Calculated properties

compound, case, functional, remark, transition-state energy (relative to the separated reactants) [eV], activation barrier (from the adsorbed state) [eV]
"SiOCH model surface of methylated a-SiO2 (2.8 Si-CH3/nm², 1.4 OH/nm²)", "reaction O-[C3H9Si]* + Ru(EtCp)2 → O-Ru(EtCp)* + [C3H9Si]EtCp (Ru(EtCp)2 = bis(ethylcyclopentadienyl)ruthenium) at a full inhibitor layer of (dimethylamino)trimethylsilane (bound by SiMe3(NMe2) + H* → SiC3H9* + C2H7N; 0.7 per nm²), 1.45 nm² surface unit cell", ωB97M-V//r²SCAN+rVV10, "not checked against measurements; a higher saddle may lie on the way; from a constrained structure, not a true saddle; one patch of a glass that a learned potential made; the slab may have a lower form", 3.13, 3.96